{"compound": "Sc2InAl2N5", "space_group": "R-3m", "system": "R-3m order with 25% unlike pairs", "method": "DFT (PBEsol)", "energy relative to the R-3m order with 0% unlike pairs [meV/atom]": -18.43}